First-principles data

optB88-vdW gives LaCuPdSb2 (P4/nmm) a DOS within ~0.4 eV of E_F of 0.398 states/eV per atom.